Simulation summary

mBEEF predicts that CaNa2S2 (#164) has an electron band mass of 0.34 m₀.
DFT (PBEsol) predicts that InAl4Sb4P (Cm) has an electron band mass of 0.27 m₀.
MS1 gives LaInAl2N4 (#82) an electron band mass of 0.24 m₀.
hybrid DFT (HSE06) gives K2AuAgS2 (#12) an electron band mass of 0.43 m₀.
hybrid DFT (HSE06) predicts that InGaS2Te (#9) has an electron band mass of 0.25 m₀.
MS1 gives AgGaSiSe4 (#82) an electron band mass of 0.22 m₀.
TM predicts that B2PN (P-4m2) has an electron band mass of 0.26 m₀.
WC predicts that Ca3Zn3BiAs2H3 (#146) has an electron band mass of 0.27 m₀.
HSE06+D3(BJ) predicts that ScBi3Se4Cl4 (#8) has an electron band mass of 0.31 m₀.
DFT (LDA) gives Al2AsSb (#25) an electron band mass of 0.26 m₀.
DFT (r2SCAN) predicts that Cs2LiIrCl6 (#164) (remark: doubtful) has an electron band mass of 1.74 m₀.
DFT (LDA) predicts that AuAlS2 (R-3m) has an electron band mass of 0.30 m₀.